DFT results

When Ag3AsS4 (space group Pmn21) is calculated with r²SCAN+rVV10, without spin-orbit coupling, over all directions, the mean electron mass is 0.23 m_e.
We ran r²SCAN+rVV10 on BiSc3S6 (space group P21/m) and found that its mean electron mass is 1.17 m_e.
We ran r²SCAN+rVV10, without spin-orbit coupling, over all directions on InGaSe3 (space group P61) and found that its mean electron mass is 0.17 m_e.
We ran r²SCAN, without spin-orbit coupling, over all directions on Al2SiSe (space group I-42d) and found that its mean electron mass is 0.43 m_e.
We ran r²SCAN+rVV10 on Cs4TlBr6 (space group P4/mnc) and found that its mean electron mass is 0.62 m_e.
When AlAsO4 (space group P3121) is calculated with HSE06 with spin-orbit coupling where it matters, over all directions, the mean electron mass is 0.50 m_e.
We ran r²SCAN, over all directions on Pb4GeTe5 (space group R-3m) and found that its mean electron mass is 0.24 m_e.
We ran HSE06 with spin-orbit coupling where it matters, over all directions on rutile GeO2 and found that its mean electron mass is 0.28 m_e.
When Sr2SnO4 (space group P42/ncm) is calculated with HSE06 with spin-orbit coupling where it matters, over all directions, the mean electron mass is 0.39 m_e.
When AgCu2AsS4 (space group Pmn21) is calculated with r²SCAN, without spin-orbit coupling, over all directions, the mean electron mass is 0.15 m_e.
We ran r²SCAN+rVV10, without spin-orbit coupling, over all directions on Ag2SnTe2Se (space group Cmc21) and found that its mean electron mass is 0.07 m_e.
We ran HSE06 with spin-orbit coupling where it matters, over all directions on Mg2ZnO3 (space group Immm) and found that its mean electron mass is 0.33 m_e.
When PrVO4 (space group I41/amd) is calculated with HSE06 with spin-orbit coupling where it matters, over all directions (remark: without spin-orbit coupling), the mean electron mass is 1.06 m_e.
When TbAgTe2 (space group P-421m) is calculated with r²SCAN, the mean electron mass is 0.52 m_e.
When dolomite-type MgSn(BO3)2 is calculated with r²SCAN, without spin-orbit coupling, over all directions, the mean electron mass is 0.73 m_e.
We ran r²SCAN+rVV10 on Ho4O4S3 (space group Amm2) and found that its mean electron mass is 0.38 m_e.